Computed values

Formula & Symmetry & System & Method & Result \\
\hline
tetragonal arsenic pentoxide & - & - & HSE06 & electronic dielectric constant 3.22; refraction index 1.79; birefringence 0.042; optical reflectivity at photon energies below E$_g$ 0.081; electronic polarizability volume 8.72 Å³ per formula unit \\
Al2GeS & I-42d & electrons & r2SCAN+SOC & Seebeck coefficient at 300 K and a carrier concentration of 1e+18 cm⁻³ -421 uV/K; Seebeck coefficient at 300 K and a carrier concentration of 1e+19 cm⁻³ -232 uV/K; Seebeck coefficient at 300 K and a carrier concentration of 1e+20 cm⁻³ -88 uV/K; Seebeck coefficient at 300 K and a carrier concentration of 1e+21 cm⁻³ -27 uV/K \\
Ba$_2$Cu$_2$O$_3$ & C2/m & - & HSE06 & electronic dielectric constant 3.74; refraction index 1.93; birefringence 0.027; optical reflectivity at photon energies below E$_g$ 0.101; electronic polarizability volume 16.8 Å³ per formula unit \\
Cu$_2$ZnSiTeS$_3$ & Cm & - & HSE06 & electronic dielectric constant 6.83; refraction index 2.61; birefringence 0.103; optical reflectivity at photon energies below E$_g$ 0.199; electronic polarizability volume 25.0 Å³ per formula unit \\